First-principles data

Compound	Space group	Method	Calculated band gap [eV]
SnGd2O5	No. 8	r2SCAN+rVV10	3.19